First-principles data

crystal & symmetry & case & functional & defect formation enthalpy ΔH$_{f}$ [eV] \\
\hline
AgF$_{4}$Na & I4/mcm, no. 140 & neutral V$_\text{Na}$ center, 24-atom cell, chemical potentials of the pure elements & LDA & 7.20 \\
AgIn$_{3}$Ti$_{12}$ & P4/mmm, no. 123 & neutral V$_\text{Ti}$ center (site 1 of 5), 32-atom cell, chemical potentials of the pure elements & PBEsol & 1.63 \\